PBE0-D3(BJ)//ωB97X-D3(BJ) run on gas-phase reaction HfH₃I + H₂ → HfH₄ + HI (remark: the same calculation in ωB97M-V missed its lab check on transition metals' reaction enthalpies) finished: reaction enthalpy at 298 K = 191.5 kJ/mol
r²SCAN-D4//ωB97X-D3(BJ) run on homogeneous gas-phase silylation step ReF₆ + Si₂Cl₆ → Re(SiCl₃)F₅ + SiCl₃F (remark: not checked against measurements; strong spin-orbit coupling is left out) finished: reaction enthalpy at 298 K = -60.6 kJ/mol
ωB97M-V//ωB97X-D3(BJ) run on formation of [CuH(acac)I] from [Cu(acac)] and HI by gas-phase oxidative addition, acac: acetylacetonate (remark: this method missed its lab check on transition metals' reaction enthalpies; a species has a lower, rearranged form; a species is a high-lying triplet, not what would really form) finished: reaction enthalpy at 298 K = 104.0 kJ/mol, Gibbs energy of reaction at 100 °C and 1 bar = 148.0 kJ/mol, Gibbs energy of reaction at 200 °C and 1 bar = 160.3 kJ/mol, Gibbs energy of reaction at 300 °C and 1 bar = 172.6 kJ/mol, Gibbs energy of reaction at 400 °C and 1 bar = 184.7 kJ/mol
r²SCAN-D4//ωB97X-D3(BJ) run on vapor-phase ligand metathesis of ScHBr₂ with AlH₃ giving ScH₂Br and AlH₂Br (remark: not checked against measurements) finished: reaction enthalpy at 298 K = 70.5 kJ/mol
r²SCAN-D4//ωB97X-D3(BJ) run on gas-phase abstraction Ru(dmbd)(CO)3 + F → Ru(CH3C(CH2)C(CH2)CH2)(CO)3 + HF, dmbd: 2,3-dimethylbutadiene (remark: the same calculation in ωB97M-V missed its lab check on transition metals' reaction enthalpies) finished: reaction enthalpy at 298 K = -187.7 kJ/mol
PBE0-D3(BJ)//ωB97X-D3(BJ) run on gas-phase reaction TiH₃I + H₂ → TiH₄ + HI (remark: the same calculation in ωB97M-V missed its lab check on transition metals' reaction enthalpies) finished: reaction enthalpy at 298 K = 186.6 kJ/mol
ωB97M-V//ωB97X-D3(BJ) run on vapor-phase ligand metathesis of YCl₃ with AlI₃ giving YCl₂I and AlClI₂ (remark: not checked against measurements) finished: reaction enthalpy at 298 K = -2.7 kJ/mol, Gibbs energy of reaction at 100 °C and 1 bar = -9.6 kJ/mol, Gibbs energy of reaction at 200 °C and 1 bar = -11.6 kJ/mol, Gibbs energy of reaction at 300 °C and 1 bar = -13.6 kJ/mol, Gibbs energy of reaction at 400 °C and 1 bar = -15.6 kJ/mol
CCSD(T)//ωB97X-D3(BJ) run on gas-phase reaction SiF₄ + HN(CH₃)₂ → SiF₃N(CH₃)₂ + HF finished: reaction enthalpy at 298 K = 66.9 kJ/mol
CCSD(T)//ωB97X-D3(BJ) run on vapor-phase ligand metathesis of WBr₅ with SiH₂Cl₂ giving WHBr₄ and SiHBrCl₂ (remark: not checked against measurements; strong spin-orbit coupling is left out) finished: reaction enthalpy at 298 K = -6.6 kJ/mol
PW6B95-D3(BJ)//ωB97X-D3(BJ) run on the gas-phase oxidative addition NbHCp2 + NH3 → NbH2(NH2)Cp2 (remark: the same calculation in ωB97M-V missed its lab check on transition metals' reaction enthalpies) finished: reaction enthalpy at 298 K = -40.9 kJ/mol
r²SCAN-D4//ωB97X-D3(BJ) run on protolysis of Al(CH₃CH(CH₃)O)(CH₃)₂ by HI in the gas phase, giving Al(CH₃CH(CH₃)O)(CH₃)I and CH₄ finished: reaction enthalpy at 298 K = -159.1 kJ/mol
PW6B95-D3(BJ)//ωB97X-D3(BJ) run on vapor-phase ligand metathesis of TiH₂I₂ with BH₃ giving TiH₃I and BH₂I (remark: not checked against measurements) finished: reaction enthalpy at 298 K = 123.7 kJ/mol
PW6B95-D3(BJ)//ωB97X-D3(BJ) run on vapor-phase ligand metathesis of Ni(CH₂CHCH₂)₂ with Ga(CH₃)₃ giving Ni(CH₂CHCH₂)(CH₃) and Ga(CH₂CHCH₂)(CH₃)₂ (remark: not checked against measurements) finished: reaction enthalpy at 298 K = 147.9 kJ/mol
ωB97M-V//ωB97X-D3(BJ) run on vapor-phase ligand metathesis of RhCl(PF₃)₂ with Al(C₂H₅)₃ giving Rh(C₂H₅)(PF₃)₂ and Al(C₂H₅)₂Cl (remark: not checked against measurements) finished: reaction enthalpy at 298 K = -110.6 kJ/mol, Gibbs energy of reaction at 100 °C and 1 bar = -106.5 kJ/mol, Gibbs energy of reaction at 200 °C and 1 bar = -105.9 kJ/mol, Gibbs energy of reaction at 300 °C and 1 bar = -105.3 kJ/mol, Gibbs energy of reaction at 400 °C and 1 bar = -104.8 kJ/mol
ωB97M-V//ωB97X-D3(BJ) run on gas-phase oxidative addition TaHCp2 + CH4 → TaH2(CH3)Cp2 (remark: this method missed its lab check on transition metals' reaction enthalpies; strong spin-orbit coupling is left out) finished: reaction enthalpy at 298 K = -35.9 kJ/mol, Gibbs energy of reaction at 100 °C and 1 bar = 26.2 kJ/mol, Gibbs energy of reaction at 200 °C and 1 bar = 42.6 kJ/mol, Gibbs energy of reaction at 300 °C and 1 bar = 58.8 kJ/mol, Gibbs energy of reaction at 400 °C and 1 bar = 74.8 kJ/mol
PBE0-D3(BJ)//ωB97X-D3(BJ) run on vapor-phase ligand metathesis of WH(O)Cl₃ with BH₃ giving WH₂(O)Cl₂ and BH₂Cl (remark: not checked against measurements) finished: reaction enthalpy at 298 K = -29.5 kJ/mol
ωB97M-V//ωB97X-D3(BJ) run on gas-phase reaction Hf(CH3)2Cp2 + Si(CH3)(OSiH3)3 → Hf(CH3)3Cp + Si(OSiH3)3(cyclo[CHCHCHCHCH]), second reactant: a molecular model of a methyl; surface modeled: a low-k organosilicate (remark: not checked against measurements) finished: reaction enthalpy at 298 K = 182.1 kJ/mol, Gibbs energy of reaction at 100 °C and 1 bar = 162.9 kJ/mol, Gibbs energy of reaction at 200 °C and 1 bar = 158.4 kJ/mol, Gibbs energy of reaction at 300 °C and 1 bar = 153.9 kJ/mol, Gibbs energy of reaction at 400 °C and 1 bar = 149.5 kJ/mol
PBE0-D3(BJ)//ωB97X-D3(BJ) run on the gas-phase oxygen transfer RhH(CO)3 + N2O → RhH(O)(CO)3 + N2 (remark: the same calculation in ωB97M-V missed its lab check on transition metals' reaction enthalpies; a species has a lower, rearranged form) finished: reaction enthalpy at 298 K = 38.8 kJ/mol
PBE0-D3(BJ)//ωB97X-D3(BJ) run on the gas-phase ligand exchange InH2Cl + BH3 → InH3 + BH2Cl (remark: not checked against measurements) finished: reaction enthalpy at 298 K = 22.4 kJ/mol
ωB97M-V//ωB97X-D3(BJ) run on gas-phase reaction InF₃ + PH₃ → In(PH₂)F₂ + HF finished: reaction enthalpy at 298 K = -33.0 kJ/mol, Gibbs energy of reaction at 100 °C and 1 bar = -35.3 kJ/mol, Gibbs energy of reaction at 200 °C and 1 bar = -35.9 kJ/mol, Gibbs energy of reaction at 300 °C and 1 bar = -36.5 kJ/mol, Gibbs energy of reaction at 400 °C and 1 bar = -37.3 kJ/mol
ωB97M-V//ωB97X-D3(BJ) run on gas-phase ligand exchange BBr3 + Al(N(CH3)2)3 → BBr2N(CH3)2 + Al(N(CH3)2)2Br (remark: not checked against measurements) finished: reaction enthalpy at 298 K = -163.3 kJ/mol, Gibbs energy of reaction at 100 °C and 1 bar = -170.1 kJ/mol, Gibbs energy of reaction at 200 °C and 1 bar = -171.8 kJ/mol, Gibbs energy of reaction at 300 °C and 1 bar = -173.4 kJ/mol, Gibbs energy of reaction at 400 °C and 1 bar = -175.0 kJ/mol
r²SCAN-D4//ωB97X-D3(BJ) run on gas-phase abstraction Ru(C6H6)(chd) + O → Ru(cyclo[CH2CHCHCHCHCH])(C6H6) + OH, chd: 1,3-cyclohexadiene (remark: the same calculation in ωB97M-V missed its lab check on transition metals' reaction enthalpies) finished: reaction enthalpy at 298 K = -90.9 kJ/mol
PW6B95-D3(BJ)//ωB97X-D3(BJ) run on homogeneous gas-phase silylation step RuOF₄ + SiH₂Cl₂ → RuO(SiHCl₂)F₃ + HF (remark: not checked against measurements; a species has a lower, rearranged form) finished: reaction enthalpy at 298 K = -104.0 kJ/mol
r²SCAN-D4//ωB97X-D3(BJ) run on gas-phase reaction Si(CH3)3(OCH3) + SiCl(OSiH3)3 → SiCl(CH3)3 + Si(OCH3)(OSiH3)3, second reactant: a molecular model of a chloride; surface modeled: silica (remark: not checked against measurements) finished: reaction enthalpy at 298 K = -24.5 kJ/mol